Computed values

With r2SCAN, we obtain for BaCu2Si (Pmmn) a Cu–Cu nearest-neighbor distance of 2.43 Å, a Cu–Si nearest-neighbor distance of 2.45 Å and a Ba–Cu nearest-neighbor distance of 3.14 Å.
With r2SCAN, we obtain for CaYIn4 (Pmmm) an In–In nearest-neighbor distance of 2.84 Å, an Y–In nearest-neighbor distance of 3.38 Å and a Ca–In nearest-neighbor distance of 3.39 Å.
With r2SCAN, we obtain for SnCoMn (Pmmn, No. 59) a Co–Sn nearest-neighbor distance of 2.50 Å and a Mn–Co nearest-neighbor distance of 2.58 Å.
Calculations on Mn4ZnSe8 (F-43m, No. 216) with r2SCAN yield a Zn–Se nearest-neighbor distance of 2.43 Å and a Mn–Se nearest-neighbor distance of 2.50 Å.